First-principles data

[rev-vdW-DF2] Ba4MgZn3Ge4 (space group Imm2) (remark: doubtful: it includes the strain energy of another functional's geometry): excess enthalpy over a mechanical mixture of P63/mmc BaZnGe and P63/mmc BaMgGe = 11.13 meV per atom